Calculated properties

With PBEsol ΔSCF on HSE06 geometries, we obtain for an added Se atom (bonded to 3 Si at 2.41 to 2.50 Å; 3.7 Å into the amorphous Si3N4 from the interface) at an N dangling bond (backed by two Si) with Se in place of the N (charge -2; 3.7 Å into the amorphous Si3N4 from the interface) in a stack of SiO2 on Si3N4 (remark: atoms' shifts narrowly missed their lab check; one small model of the interface; atoms move off their sites) a Se 3d core-electron binding energy shift (ΔCEBE) from gas-phase H$_2$Se (vacuum-level reference) to the solid (amorphous Si$_3$N$_4$ VBM reference) of -10.59 eV.